Computed values

Within r2SCAN, barium iron palladium arsenide (BaFePdAs₂) in #156 is found to have a shear modulus μ of 31 GPa and an E of 80 GPa. Fe2Co in P-3m1 was studied in r2SCAN, where its shear modulus μ equals 114 GPa and its E equals 287 GPa. Within r2SCAN, thorium carbide (ThC) in #12 is found to have a shear modulus μ of 57 GPa and an E of 141 GPa. potassium aluminum antimonide (K₃AlSb₂) in #72 was studied in r2SCAN+rVV10, where its shear modulus μ equals 9 GPa and its E equals 23 GPa.